First-principles data

Within TM, Lu₂ZnSi (#123) (remark: doubtful) is found to have a density of states within about 0.2 eV of the Fermi energy of 0.451 states/eV per atom.
NiCu₃Ru₅ (#44) (+1% isotropic strain within the (001) plane) was studied in DFT-LDA, where its density of states within about 0.2 eV of the Fermi energy equals 0.971 states/eV per atom.
AlMo5 (Cmmm) was studied in HSE06 hybrid DFT, where its density of states within about 0.2 eV of the Fermi energy equals 0.656 states/eV per atom, its GH equals 106.6 GPa, its VRH Young's modulus equals 279.3 GPa, its Poisson's ratio (Hill) equals 0.310, its aggregate compressional wave velocity VP equals 6.487 km/s and its isotropic aggregate VS equals 3.406 km/s.
CdSc₂Zr (#123) (+1.5% isotropic strain within the (001) plane) was studied in HSE06 hybrid DFT, where its density of states within about 0.2 eV of the Fermi energy equals 0.559 states/eV per atom and its mean Fermi velocity ⟨vF⟩ equals 3.578 10⁵ m/s.
Within r2SCAN meta-GGA, Fe₂IrAl₃ (#123) is found to have a density of states within about 0.2 eV of the Fermi energy of 0.601 states/eV per atom, a spin polarization near the Fermi level of -70.88 % and a largest local magnetic moment (spin contribution) of 0.772 Bohr magnetons.
HfNi₃Si₄ (#6) (-4.5% isotropic strain within the (010) plane) was studied in WC, where its density of states within about 0.2 eV of the Fermi energy equals 0.465 states/eV per atom.
IrNi₅ (#189) (under 16 GPa) was studied in rVV10+SOC, where its density of states within about 0.2 eV of the Fermi energy equals 1.627 states/eV per atom, its largest local magnetic moment (spin contribution) equals 0.597 Bohr magnetons and its largest single-atom μ_orb (magnitude) equals 0.058 Bohr magnetons.
MgLa2Co2 (Cmmm) was studied in DFT (PBEsol), where its density of states within about 0.2 eV of the Fermi energy equals 1.186 states/eV per atom, its spin polarization near the Fermi level equals -31.03 % and its largest local magnetic moment (spin contribution) equals 0.845 Bohr magnetons.